{"compound": "Si(111), with one F on each top Si atom", "system": "C atom (bonded to H and 2 C; one of 3 alike) of intact adsorbed pyridine, coverage 0.87 per nm²", "method": "r²SCAN on r²SCAN+rVV10 geometries", "remark": "an idealized termination", "net Bader charge of the carbon atom in the ground state [e]": -0.01, "CLS_max − CLS_min for C 1s over like atoms (initial state) [eV]": 0.28}
{"compound": "(111) surface of diamond covered with hydrogen except at the reaction site", "system": "reaction PH3(g) → PH2* + H* (dissociative adsorption) at two neighbouring top atoms (bare C and bare C), slab model with a 0.88 nm² lateral cell", "method": "transition-state theory on ωB97M-V//r²SCAN+rVV10", "remark": "r2SCAN+rVV10 missed its lab check on barriers; a spin crossing wasn't calculated; a structure isn't fully relaxed; its electronic state is in doubt", "common logarithm of the barrier-crossing frequency per free site, in s⁻¹, from the gas at 1 Torr and 700 °C": 4.0, "common logarithm of the barrier-crossing frequency per free site, in s⁻¹, from the gas at 1 Torr and 900 °C": 4.0, "common logarithm of the barrier-crossing frequency per free site, in s⁻¹, from the gas at 1 Torr and 1100 °C": 4.0}
{"compound": "Al₃Ru₂", "space_group": "I4/mmm", "system": "Br interstitial (Brᵢ), in equilibrium with HBr and H₂ at 1 bar each, compound phases excluded", "method": "PBEsol on rescaled r²SCAN geometries", "remark": "not checked against measurements; the small cell strains the interstitial, raising its energy", "log10 of the bromine solubility (atoms per host atom) at 100 °C": -90.5, "log10 of the bromine solubility (atoms per host atom) at 400 °C": -52.8, "log10 of the bromine solubility (atoms per host atom) at 800 °C": -35.3}
{"compound": "In-Ga-O in the amorphous phase (In:Ga at. ratio 1:2)", "system": "O atom (bonded to 2 In and 1 Ga; 2.90 Å from the defect) at interstitial H (charge +1; as a hydroxyl; nearest metals Ga at 2.2 Å, Ga at 2.4 Å, Ga at 2.5 Å, In at 2.9 Å and Ga at 3.3 Å)", "method": "HSE06 on r²SCAN geometries", "remark": "such values missed their lab check; a learned potential made the glass", "C_Q(¹⁷O) [MHz]": 6.22}
{"compound": "HF₂⁻(aq) with NH₄⁺(aq) cleaving the Si-Si bond of SiH₂-Si on an edge of a ten-atom silicon cluster capped with H modelling a (100) surface", "system": "reactants plus 3 explicit H2O, preformed etchant complex conc. 1 M, associative mechanism", "method": "ωB97M-V/SMD//B3LYP-D4", "remark": "this method missed its lab check; rough, as its top isn't a saddle; B3LYP-D4 and ωB97M-V disagree, so the saddle may be misplaced", "in vacuo electronic energy contribution to the free energy of activation at 25 °C [kJ mol⁻¹]": 102.8, "continuum solvation contribution to the Gibbs energy of activation at 25 °C [kJ mol⁻¹]": -51.0, "zero-point correction to the Gibbs free energy barrier at 25 °C [kJ mol⁻¹]": 0.9, "thermal enthalpy contribution to ΔG‡ at 25 °C [kJ mol⁻¹]": 4.1, "-TΔS term in the Gibbs free energy barrier at 25 °C [kJ mol⁻¹]": 43.9}
{"compound": "bare Cu(111)", "system": "N atom (bonded to 2 C and Mo, and to Cu of the surface; one of 2 alike) of intact adsorbed Mo(NtBu)2(NMe2)2, coverage 0.67 per nm²", "method": "r²SCAN ΔSCF on r²SCAN+rVV10 geometries", "remark": "its lab check passed, but had no case like this", "N 1s BE (vs. EF, one-point calibration to experiment) [eV]": 398.58}
{"compound": "amorphous In-Ga-Zn oxide (In:Ga:Zn = 1:4:1)", "system": "O atom (bonded to 1 In, 2 Ga and 1 Zn; 2.53 Å from the defect) at an O vacancy holding one H (charge -1; as H on metal; the missing O was bonded to 1 In and 2 Ga; nearest metals In at 1.7 Å, Ga at 1.9 Å, Ga at 1.9 Å, Ga at 3.2 Å and Ga at 3.6 Å)", "method": "LAK on r²SCAN geometries", "remark": "such values missed their lab check; a learned potential made the glass; metals trap two of the electrons, and in HSE06 such forms are almost never as stable as charge +1", "C_Q(¹⁷O) [MHz]": -3.39}
{"compound": "an O vacancy with added H near the interface of Hf0.5Zr0.5O2/SiO2 on Si(001)", "system": "0.1 Å into the amorphous Hf0.5Zr0.5O2 from interface 2, the first interface of SiO2 with Hf0.5Zr0.5O2", "method": "HSE06", "remark": "one site in one model; the passivant doesn't stay bonded at the defect; its depth differs with its charge", "M_tot (spin) for charge state 0 [Bohr magnetons]": 1, "closest-neighbor bond length of the H atom, to O, charge state 0 [Å]": 0.967, "IAO atomic charge of H for the defect in charge state 0 [e]": 0.43, "maximum Hirshfeld spin moment on a single atom (Zr), charge state 0 [Bohr magnetons]": 0.35}
{"compound": "Si-O hydrolysis step in acidic wet etching of SiO₂ (modeled by the SiF₃-OSi(OH)₃ cluster) with aqueous H₃O⁺", "system": "explicit solvation by 2 further H2O, 1 mol dm⁻³ etchant, by an associative mechanism", "method": "r²SCAN-D4/SMD//B3LYP-D4", "remark": "this method missed its lab check; probably too high, as the hydronium must stay beside the bond", "free energy of activation ΔG_act (25 °C, max. rise from reactants or any prior minimum) [kJ mol⁻¹]": 69.1, "common logarithm of the transition-state theory (TST) rate per bond per second in 1 molar etchant at 25 °C": 0.7}
{"compound": "4H-SiC", "space_group": "P63mc", "system": "vacancy of Si next to interstitial F, 4H polytype, charge -3, on the Si site with 4 C at 1.88 to 1.89 Å", "method": "r2SCAN", "avg. Bader charge (3 Si sites, 3.1 Å from defect center) [e]": 2.75, "avg. Bader charge (3 Si sites, 3.2 Å from defect center) [e]": 2.74, "q_Bader(C) for one atom 3.2 Å from the defect center [e]": -2.74, "avg. Bader charge (2 Si sites, 3.6 Å from defect center) [e]": 2.75, "q_Bader(Si) for one atom 3.7 Å from the defect center [e]": 2.75}
{"compound": "Ga-Zn-O in the amorphous phase (Ga:Zn at. ratio 1:1)", "system": "metal with a share of the trapped electrons at an O vacancy (charge 0)", "method": "r2SCAN", "remark": "such values missed their lab check; a learned potential made the glass; some sites include a lasting rearrangement of the glass", "average absolute value of e²qQ/h (C_Q) for ⁷¹Ga at 38 such sites occupied by gallium [MHz]": 22.7, "⁷¹Ga nuclear quadrupole coupling constant C_Q (smallest absolute value, 38 sites with Ga in that position) [MHz]": 11.6, "highest gallium-71 quadrupolar coupling magnitude C_Q across 38 sites where the atom is gallium [MHz]": 54.1, "1σ spread in the absolute ⁷¹Ga quadrupole coupling constant C_Q across 38 sites where the atom is Ga [MHz]": 8.8}
{"compound": "parallel GaSe bilayer along the AbbA BccB → AbbA CaaC sliding path", "system": "strain: -4% biaxial, stacking order: bottom → top, anions: uppercase", "method": "rev-vdW-DF2", "remark": "the same calculation in r2SCAN+rVV10 missed its lab check; sensitive to the choice of valence shells", "width of a shear stacking boundary according to the Frenkel-Kontorova model [nm]": 4.81}
{"compound": "amorphous oxide with a metal composition of In:Ga:Zn = 1:3:2", "system": "Ga atom (neighbours O at 1.86, 1.88, 1.88 and 1.94 Å; nearest metal Ga at 3.04 Å; 3.99 Å from the defect) at an O vacancy with one H 3.6 Å away (charge 0; as H on metal; the missing O was bonded to 1 Ga and 3 Zn; the metals nearest to the vacant site are Zn at 1.4 Å, Ga at 1.8 Å, Ga at 3.2 Å, Zn at 3.4 Å and Ga at 3.6 Å)", "method": "r2SCAN", "remark": "not checked against measurements; a learned potential made the glass; this method's Ga and In couplings were 30 to 70% too small in two measured radicals; the isotropic part lacks core polarization; this form is never the stable one in HSE06", "Fermi contact term of the ⁶⁹Ga nucleus [MHz]": 50.7, "principal value of A(⁶⁹Ga) with the smallest magnitude [MHz]": 48.7, "intermediate-magnitude ⁶⁹Ga A-tensor principal component [MHz]": 49.2, "⁶⁹Ga HFC tensor principal value of greatest magnitude [MHz]": 54.0}
{"compound": "the reaction Ni(dmap)2* → Ni(CH3N(CH3)CHCH(CH3)O)(dmap)* + H* on Ni/Si-terminated NiSi(111) precovered with 3.9 I per nm²", "system": "1.54 nm² cell, dmap: 1-dimethylamino-2-propoxide", "method": "RPBE//rev-vdW-DF2", "remark": "the barrier may be far too high, as the path may not begin at the reactant's lowest pose; the layer rearranges into a higher form than its reference, and a lower one may exist", "Ea from the adsorbed reactant [eV]": 2.88}
{"compound": "hydroxylated monoclinic ZrO₂(1̄11) surface (4.5 bridging OH/nm²)", "system": "surface Zr atom (bonded to 6 O, and to C of the adsorbate; 1.6 Å below the adsorbate-free surface's top heavy atom) beside intact adsorbed Pt(MeCp)Me3, at a coverage of 0.75/nm²", "method": "HSE06 ΔSCF on r²SCAN+rVV10 geometries", "remark": "its lab check passed, but had no case like this; less sure for a transition metal in a compound", "Zr 3d5/2 core-level shift with respect to the substrate line [eV]": -0.29}
{"compound": "reaction AlH3(N(CH3)3)* → AlH2(N(CH3)3)* + H* on Al-terminated Al3Ti(110) precovered with 7.1 Br per nm²", "system": "slab area 1.4 × 10⁻¹⁴ cm² per cell", "method": "rev-vdW-DF2", "remark": "this method missed its lab check on clean surfaces' barriers; the layer has a lower arrangement that the search missed; the surface itself rearranges; the layer rearranges into a higher form than its reference, and a lower one may exist; the search may have missed a lower arrangement of the layer; may include a further rebuilding of the surface", "Ea,app (from the gas-phase reactant) [eV]": -0.89}